Calculated properties

compound, case, theory, remark, result
first transition state in the aqueous cleavage of the Ge-O bond of Ge(OH)2F-OSiH3 (a cluster model of SiGe's oxide) by HF with H3O⁺, "3 further explicit waters, etchant at 1 mol/L, its parts already together, associative path; at this point: Ge-F forms and H transfer", ωB97M-V/SMD//B3LYP-D4, -, Ge-O Wiberg bond order (bond to the leaving group) 0.79; intrinsic atomic orbital charge on the central Ge 1.83 e; intrinsic atomic orbital charge on the leaving O -0.96 e; Ge-F Wiberg bond order (forming bond) 0.14
amorphous indium-gallium oxide (1:2 In:Ga), "O atom (bonded to 1 In and 2 Ga; 3.32 Å from the defect) at an O vacancy (charge +2; the missing O was bonded to 4 In; nearest metals In at 2.0 Å, In at 2.2 Å, In at 2.5 Å, Ga at 3.2 Å and In at 3.5 Å)", r²SCAN, "such values missed their lab check; a learned potential made the glass; includes a lasting rearrangement of the glass; the sign means little, as η is near 1", quadrupole coupling C_Q of ¹⁷O 4.29 MHz; field-gradient asymmetry η 0.94
CH2CHNH2/NiSi2(111) (Si-terminated), -, detailed balance with unit sticking on optB88-vdW//rev-vdW-DF2, the same calculation in rev-vdW-DF2 missed its lab check on binding energies, log10 of the desorption rate constant in s⁻¹ (200 °C) 7.9; log10 of the desorption rate constant in s⁻¹ (300 °C) 9.8; log10 of the desorption rate constant in s⁻¹ (400 °C) 11.1
a 2-atom Rh cluster on Ru(0001), "lowest form found, unreacted with the surface", r²SCAN+rVV10, this method missed its lab check, binding energy per atom against isolated adatoms (positive if bound) 0.15 eV; energy to detach one atom as an isolated adatom 0.29 eV; energy per atom relative to the bulk metal 0.73 eV; binding energy per atom against free atoms (positive if bound) 5.05 eV